crystal	symmetry	method	electronic DOS in a window of about ±0.2 eV centered on the Fermi energy [states/eV per atom]
Ti2SnAsTe2	P-4m2	SCAN+rVV10	0.414